{"formula": "CoPtW2P4", "sg": "P-3m1, #164", "xc": "SevenNet-0 (machine-learned potential)", "remark": "doubtful: it relaxed to a cell whose proportions differ from the given one's by over 8%", "compression modulus [GPa]": 178}
{"formula": "Hf2ZnGa", "sg": "Amm2", "xc": "N12", "formation energy per atom [eV per atom]": -0.4}
{"formula": "Ca2In2O5", "sg": "I-42m, #121", "xc": "MACE-MPA-0 (machine-learned potential)", "formation energy per atom [eV per atom]": -2.2}
{"formula": "Ga5Al3P8", "sg": "R3m", "xc": "DFT (PBEsol)", "average electron effective mass [m_e]": 0.39}
{"formula": "Ga3AlPSb3", "sg": "Cm, #8", "case": "under biaxial strain of +2% in the (010) plane", "xc": "DFT-LDA", "calculated E_g [eV]": 0.0}
{"formula": "Rb2NiBr5", "sg": "I4mm, #107", "case": "lattice parameters set to Cs2NiBr5 values", "xc": "PBE0", "total magnetic moment per atom [μB/atom]": 0.1}
{"formula": "InAlGaAs2Sb", "sg": "Cm, #8", "xc": "DFT (r2SCAN)", "Ga–neighbour distance averaged over the 4 closest atoms [Å]": 2.557, "Al–neighbour distance averaged over the 4 closest atoms [Å]": 2.553}
{"formula": "AgCuZnAl", "sg": "F-43m, #216", "xc": "DFT-LDA", "atomic volume [Å3/atom]": 14}
{"formula": "BaPdInSn2", "sg": "I4mm, #107", "xc": "SevenNet-l3i5 (machine-learned potential)", "compression modulus [GPa]": 56}
{"formula": "In4BAs2PSb2", "sg": "Cm, #8", "xc": "MACE-MPA-0 (machine-learned potential)", "remark": "without LO-TO splitting", "highest phonon wavenumber at q = 0 (without LO–TO splitting) [1/cm]": 446}
{"formula": "Sc2S2Te", "sg": "Immm", "xc": "hybrid DFT (HSE06)", "calculated E_g [eV]": 1.6}
{"formula": "YTiS", "sg": "P4/nmm, #129", "xc": "DFT (r2SCAN)", "total magnetic moment per atom [μB/atom]": 0.3}
{"formula": "ZrAuGe2", "sg": "P4/nmm, #129", "xc": "hybrid DFT (HSE06)", "compression modulus [GPa]": 127}
{"formula": "ZrNbAl4", "sg": "F-43m, #216", "case": "under biaxial strain of -0.5% in the (001) plane", "xc": "r2SCAN+rVV10", "N(E) within ~0.2 eV of E_F [states/eV per atom]": 0.355, "ΔE vs. the undeformed cell [meV/atom]": 0.836, "average in-plane stress (σ_xx + σ_yy)/2 (tensile > 0) [GPa]": -1.626}
{"formula": "Nb2VRh", "sg": "Ama2, #40", "xc": "hybrid DFT (HSE06)", "N(E) within ~0.2 eV of E_F [states/eV per atom]": 0.401}
{"formula": "LiVTe2", "sg": "P63/mmc, #194", "case": "under biaxial strain of -1% in the (0001) plane", "xc": "DFT (r2SCAN)", "atomic volume [Å3/atom]": 21}